First-principles data

HfO2 [Pca21, orthorhombic], Sr–Sr complex (Sr_Hf–Sr_Hf), ground-state configuration in each charge state
functional: HSE06 hybrid DFT
remark: the supercell may bias an open shell's anisotropy; not checked against measurements
slope of the formation energy with tensile biaxial strain in the (001) plane (charge -1, Fermi level at the valence band top): -458 meV/%
slope of the formation energy with tensile strain under uniaxial stress along [100] (charge -1, Fermi level at the valence band top): -103 meV/%

theta-Al2O3, vacancy–Hf complex (V_Al–Hf_Al), ground-state configuration in each charge state
functional: HSE06 hybrid DFT
remark: the spin is unsure; the supercell may bias an open shell's anisotropy; not checked against measurements
slope of the formation energy with tensile biaxial strain in the (001) plane (charge 0): -154 meV/%
slope of the formation energy with tensile strain under uniaxial stress along [100] (charge 0): -196 meV/%